compound  symmetry  method  result
RbPb2NpI8  P2/m  r²SCAN+U  NN Np–I separation 3.12 Å; NN Pb–I separation 3.17 Å; NN Rb–I separation 3.55 Å
Ti3V2Mo3  Immm  DFT (r2SCAN)  density of states at the Fermi level 1.31 per eV per atom
Ag2AuF  P4/mmm  DFT (r2SCAN)  4d-projected electron count per Ag site in the occupied bands 9.9; EF-referenced center of mass of the occupied Ag 4d partial DOS -3.87 eV; 5d-projected electron count per Au site in the occupied bands 9.8; EF-referenced center of mass of the occupied Au 5d partial DOS -4.20 eV; 2p-projected electron count per F site in the occupied bands 5.7; EF-referenced center of mass of the occupied F 2p partial DOS -4.97 eV
LaScAgZn  F-43m  DFT (r2SCAN)  computed energy gap 0.00 eV